Simulation summary

According to HSE06+D3, tetragonal In₂GeTe [I4̄2d] has a net magnetization of 0.00 μB/atom.

At the r2SCAN+rVV10 level, monoclinic SrAlSiN₃ [P2₁] shows a net magnetization of 0.00 μB/atom.

According to r2SCAN, CaMgGe2O6 [C2/c] has a net magnetization of 0.00 μB/atom.

According to r2SCAN, cubic Sr₆MnO₈ [Fm3̄m] has a net magnetization of 0.00 μB/atom.

According to r2SCANh, ilmenite-type ZnGeO₃ has a net magnetization of 0.00 μB/atom.

According to r2SCAN, orthorhombic Na₂Ir₂O₇ [Imma] has a net magnetization of 0.01 μB/atom.

According to r2SCAN+D4, WTe2 [Pmn21] has a net magnetization of 0.00 μB/atom.

According to r2SCAN, Sm5Si3C [P63/mcm] (remark: 4f moments left out) has a net magnetization of 0.00 μB/atom.

At the r2SCAN+rVV10 level, Y5Al3C4 [P4/mbm] shows a net magnetization of 0.00 μB/atom.

According to r2SCAN+rVV10, triclinic VSi₇As₈S₈ [P1] (remark: the magnetic order is undecided) has a net magnetization of 0.04 μB/atom.

According to r2SCAN+rVV10, CuCd8Sb15 [P1] has a net magnetization of 0.00 μB/atom.

According to HSEsol, Hg27S26Br [F-43m] has a net magnetization of 0.00 μB/atom.

At the r2SCAN level, hexagonal ScNbN₂ [P6₃/mmc] shows a net magnetization of 0.00 μB/atom.

At the r2SCAN+rVV10 level, tetragonal ScZr₂Bi [I4̄] (remark: the magnetic order is undecided) shows a net magnetization of 0.12 μB/atom.

According to r2SCAN, Ra4Sn4O11 [Amm2] has a net magnetization of 0.00 μB/atom.

At the r2SCAN level, monoclinic Ba₂AlGe₂ [C2/m] shows a net magnetization of 0.00 μB/atom.